Simulation summary

1. VFe5S8 [Pm, monoclinic]: mBEEF density of states within about 0.4 eV of the Fermi energy 0.610 states/eV per atom
2. Ta3Nb3W4Mo4 [Amm2, orthorhombic], Amm2 order with 33% unlike pairs: PET-OMat-S (machine-learned potential) E_f -0.06 eV per atom